| formula | case | theory | distance from Se to Hf (the 3rd nearest Hf among the neighbors of Se and of its starting site) [Å] | stretching force constant between Se and Hf (the 3rd nearest Hf among the neighbors of Se and of its starting site) [eV/Å²] | distance from Se to O (the 2nd nearest O among the neighbors of Se and of its starting site) [Å] | stretching force constant between Se and O (the 2nd nearest O among the neighbors of Se and of its starting site) [eV/Å²] | distance from Se to O (the 3rd nearest O among the neighbors of Se and of its starting site) [Å] | stretching force constant between Se and O (the 3rd nearest O among the neighbors of Se and of its starting site) [eV/Å²] |
|---|---|---|---|---|---|---|---|---|
| baddeleyite-type hafnia | selenium at the oxygen position, 3-fold O site, charge state 0, Se displaced off the site | DFT-PBEsol | 2.66 | 4.6 | 2.75 | 3.8 | 2.90 | 2.6 |